Simulation summary

HfMoAs4(010) surface [Cm, monoclinic], 8.4 Å thick film by optB88-vdW -> work function 4.65 eV
LaTiGe2(001) surface [Cmcm, orthorhombic], 4.1 Å thick film by PBEsol -> work function 3.30 eV
TiS2 [P-3m1], sheet, 3 layers by PBE+D3(BJ) -> work function 5.83 eV
NbWSe4 [Cm, monoclinic], freestanding sheet, 1 monolayer by r2SCAN+SOC -> work function 5.46 eV